DFT results

At the r2SCAN+rVV10 level, the (131) surface plane of lanthanum gallium telluride (LaGaTe₂) (Cmcm) shows a surface energy of 0.6 J/m2.

According to r2SCAN+D4, Cu₂SiSe₃(010) (Cc) has a surface energy of 0.5 J/m2.